abstraction WCl6(g) + H(g) → WCl5(g) + HCl(g) by transition-state theory with Eckart tunneling on ωB97M-V//ωB97X-D3(BJ) (remark: not checked against measurements; a lower saddle may exist; strong spin-orbit coupling is left out) => decadic logarithm of the reaction rate constant in cm³ per molecule per second at 100 °C in the high-pressure limit -10.9, decadic logarithm of the reaction rate constant in cm³ per molecule per second at 200 °C in the high-pressure limit -10.5, decadic logarithm of the reaction rate constant in cm³ per molecule per second at 300 °C in the high-pressure limit -10.3, decadic logarithm of the reaction rate constant in cm³ per molecule per second at 400 °C in the high-pressure limit -10.1
(2×1) Si(100) with one fluorine atom chemisorbed on each atom of the surface dimers, etch step (*Si)2(*SiF)SiF + HCl(g) → (*Si)2SiClF + *SiHF (HCl breaking the Si-Si dimer bond), lateral cell size: 1.18 nm² by r2SCAN+rVV10 => length of the newly formed Si–Cl bond in the product 2.04 angstrom, length of the newly formed Si–H bond in the product 1.47 angstrom
adsorbed HF on Ir(111) by optB88-vdW//rev-vdW-DF2 (remark: the same calculation in rev-vdW-DF2 missed its lab check on binding energies) => Gibbs free energy change on adsorption (harmonic) at 200 °C and 10 Pa 0.70 eV, Gibbs free energy change on adsorption (harmonic) at 300 °C and 10 Pa 0.87 eV, Gibbs free energy change on adsorption (harmonic) at 400 °C and 10 Pa 1.05 eV
(101) face of alpha-cristobalite SiO2 carrying 4.9 hydroxyls per square nanometre as single silanols, Hf atom (in C10H10ClHf; bonded to Cl and 10 C, and to O of the surface) of the adsorbed product of the step O-H* + HfCp2Cl2 → O-Hf(C5H5)2Cl* + HCl, adsorbed at a surface density of 0.61 × 10¹⁴ per cm² by HSE06 ΔSCF on r2SCAN+rVV10 geometries (remark: its lab check passed, but had no case like this; its calibration, in a metal, may not carry over; the product may have lower forms; less sure for a transition metal in a compound) => binding energy E_b of the hafnium 4f7/2 level with respect to the vacuum level of the surface without adsorbates (calibrated to one measured line) 22.23 eV
cubic O3SrTi, nickel replacing strontium by hybrid DFT (HSE06) => d_NN(Ni–O) at q = -1 2.04 angstrom, off-center distance of the Ni dopant, charge state -1 1.42 angstrom
the reaction Ru(PhEt)(chd)* → Ru(cyclo[CH2CHCHCHCHCH])(PhEt)* + H* on Ru(0001) precovered with 0.6 PhEt per nm², 1.59 nm² cell, PhEt: ethylbenzene, chd: 1,3-cyclohexadiene by harmonic transition-state theory on RPBE//rev-vdW-DF2 (remark: may be too fast, as any rise to the separated fragments isn't counted; the reactant is unbound in this method, so this means little) => log10(k_f/s⁻¹) at 200 °C 8.4, log10(k_f/s⁻¹) at 300 °C 9.2, log10(k_f/s⁻¹) at 400 °C 9.7
cyclic adsorbate cyclo[C(CH2CH3)CH2CH2CHCHCH] on a Mo(321) slab by detailed balance with unit sticking on rev-vdW-DF2 (remark: this method missed its lab check on binding energies) => lg(k_des/s⁻¹) at T = 200 °C -13.2, lg(k_des/s⁻¹) at T = 300 °C -7.6, lg(k_des/s⁻¹) at T = 400 °C -3.7
free pair of neutral ruthenium and iodine atoms, lowest-lying state found, unrestricted orbitals by scalar-relativistic r2SCAN => ⟨S²⟩(R = 1.4 Å) 0.76, ⟨S²⟩(R = 1.5 Å) 0.76, ⟨S²⟩(R = 1.6 Å) 3.77, ⟨S²⟩(R = 1.8 Å) 3.77, ⟨S²⟩(R = 2 Å) 3.77, ⟨S²⟩(R = 2.2 Å) 3.77
silicon ad-atom on a free-standing single sheet of hexagonal BN by hybrid DFT (HSE06) (remark: not checked against measurements) => formation energy when neutral (from diamond-structure Si) 4.08 eV
LiMgPdSn in F-43m, structure optimized with r2SCAN by r2SCAN with spin–orbit coupling => v_F (Fermi-surface average) 10.4 ×10⁵ m/s
second transition state in the aqueous cleavage of the Ge-Ge bond of Ge(GeH3)F2-GeH3 (a cluster model of germanium) by HF2⁻, 3 further explicit waters, etchant at 1 mol/L, associative path; at this point: Ge-F forms, Ge-Ge breaks and H transfer by ωB97M-V/SMD//B3LYP-D4 (remark: the vibrations don't confirm a saddle) => Wiberg bond index of the Ge–Ge bond to the leaving group 0.06, IAO charge on the central Ge atom 1.44 e, leaving-germanium IAO charge -0.38 e, WBI(Ge–F, forming) 0.08
fluorinated silicate glass (SiOF) containing 7 at.% F (Si36F8O68 cell), one He atom, most favorable site in one cell, center to nearest glass atom 3.12 Å before insertion, shortest contact after insertion 3.14 Å for He–O by rev-vdW-DF2 on r2SCAN+rVV10 geometries (remark: not checked against measurements; the glass is a bond-switching model) => solution energy (relative to the free gas, negative if bound) -0.05 eV
bare Mo(110) versus amorphous Si3N4 with 4.3 NH2 and 4.3 NH per nm², initial uptake of bis(ethylbenzene)molybdenum after the inhibitor aniline (100 Pa; a full layer wherever it stays), precursor at 10 Pa by transition-state theory on r2SCAN+rVV10 (no better than guessing on published processes) (remark: this method missed its lab check on sticking probabilities; first steps on ideal surfaces, not a film's selectivity; one patch of a glass that a learned potential made; the slab has a lower form; this approach missed its lab check on selectivity; uptake on Mo(110) is rough; uptake on Si3N4 is rough) => log10 of the ratio of the uptake rate on Mo(110) to that on Si3N4 at 150 °C -7.2, log10 of the ratio of the uptake rate on Mo(110) to that on Si3N4 at 250 °C -5.7, log10 of the ratio of the uptake rate on Mo(110) to that on Si3N4 at 350 °C -4.6
Al3Ni2 in P-3m1, nickel vacancy defect by DFT (r2SCAN) (remark: not checked against measurements) => activation volume of migration in the basal plane 3.3 Å3, in-plane attempt frequency ν* (Vineyard), basal plane 19 THz, modulus of the saddle-point imaginary phonon frequency for migration perpendicular to the c axis 3.8 THz
polar orthorhombic (Pca21) Hf0.5Zr0.5O2 with Nb on 6.25% of the cation sites and N on 3.12% of the anion sites, stress-free, one quasi-random Hf15Zr15Nb2O62N2 cell, single domain, axis 1 the long one and 3 along the polarization as counted from fluorite by r2SCAN+rVV10 (remark: not checked against measurements) => elastic tensor component C11 380 GPa, elastic tensor component C22 402 GPa, elastic tensor component C33 397 GPa, elastic tensor component C23 131 GPa, elastic tensor component C13 111 GPa, elastic tensor component C12 143 GPa
L21 Au2InZr, structure optimized with r2SCAN by DFT-PBEsol => v_F (Fermi-surface average) 7.86 ×10⁵ m/s
amorphous oxide with a metal composition of In:Ga:Zn = 1:1:2, H atom (neighbours Zn at 1.64 Å (which has 3 O), Zn at 1.84 Å (4 O); nearest O at 2.31 and 2.56 Å) at an O vacancy holding one H (charge 0; as H on metal; the missing O was bonded to 1 In, 1 Ga and 2 Zn; nearest metals In at 2.0 Å, In at 2.0 Å, Zn at 2.1 Å, Ga at 2.6 Å and Zn at 3.3 Å) by DFT (r2SCAN) (remark: not checked against measurements; a learned potential made the glass; it may ionize in a larger cell; this form is never the stable one in HSE06) => ¹H isotropic hyperfine parameter a 15.1 MHz, weakest principal hyperfine coupling to the hydrogen-1 nucleus 14.3 MHz, ¹H HFCC (intermediate-magnitude principal component) 14.7 MHz, principal ¹H hyperfine coupling constant of greatest magnitude 16.4 MHz
an adlayer of CH2CHCHCH2 on Rh(111), 1.01 nm² cell by rev-vdW-DF2 => eΦ at an adsorbate coverage of 1.0 per nm² 4.62 eV, Bader net charge per adsorbed species (mean) at 1.0/nm² -0.07 e, eΦ at an adsorbate coverage of 2.0 per nm² 4.11 eV, Bader net charge per adsorbed species (mean) at 2.0/nm² -0.14 e, eΦ at an adsorbate coverage of 3.0 per nm² 4.08 eV, Bader net charge per adsorbed species (mean) at 3.0/nm² -0.27 e
adlayer of RuCp on Ru/Si-terminated CsCl-type RuSi(110), periodic surface cell of 0.97 square nanometres by r2SCAN+rVV10//rev-vdW-DF2 (remark: not checked against measurements; lies above a mixture of thinner and denser layers in rev-vdW-DF2; may be too high, as it was run without spin) => integral formation energy per adsorbate at 2.1 nm⁻², Ru(s)/CH4(g)/H2(g) references 6.00 eV
amorphous In-Zn-O with In:Zn = 1:2, Zn atom (bonded to 4 O; 3.94 Å from the defect) at interstitial H (charge -1; as H on metal; nearest metals Zn at 1.6 Å, In at 1.9 Å, Zn at 2.7 Å, Zn at 2.8 Å and Zn at 2.8 Å) by LAK on r2SCAN geometries (remark: such values missed their lab check; a learned potential made the glass; the structure isn't a minimum in HSE06; usually not the lowest form at this charge) => zinc-67 quadrupolar coupling C_Q 26.2 MHz
monoclinic HfO2, titanium replacing hafnium, energetically preferred configuration in each charge state by HSEsol (remark: the supercell may bias an open shell's anisotropy; not checked against measurements) => P_min (q = -1, E_F at VBM), lowest principal value of the elastic dipole tensor P_ij (P > 0 for expansion) -5.4 eV, middle eigenvalue of the elastic dipole tensor, charge state -1, E_F at the valence band maximum (positive for lattice expansion) -2.3 eV, most positive principal value of the elastic dipole tensor for charge state -1, Fermi level pinned at the VBM (positive for an expansive defect) 2.0 eV
gas-phase abstraction Ni(acac)2 + OH → Ni(CH3C(O)CHC(CH2)O)(acac) + H2O, acac: acetylacetonate by ωB97X-D3(BJ) => length of the newly formed O–H bond in the second product 0.96 angstrom, O-H Mayer BO (bond formed, product 2) 1.00, Hirshfeld partial charge q(O) in the second product -0.33 e
corundum (Al2O3), interstitial indium, lowest-energy structure on the migration pathway by DFT-PBEsol (remark: not checked against measurements) => V_rel (q = +3, E_F = VBM) 23.0 Å3, Ω_rel for q = +3 with E_F at the conduction-band minimum 47.6 Å3
the gas-phase dissociation hmds → (CH3)2SiNSi(CH3)3 + CH3, parent molecule: bis(trimethylsilyl)aminyl radical by CCSD(T)//ωB97X-D3(BJ) (remark: not checked against measurements) => 0 K bond dissociation energy 1.52 eV